Computed values

Crystal, Space group, Case, Method, Conduction band minimum below the vacuum level [eV]
hexagonal Gd2O2S, "P-3m1, No. 164", "(10-11) surface plane, 8.9 Å slab", GGA-PBEsol, 1.65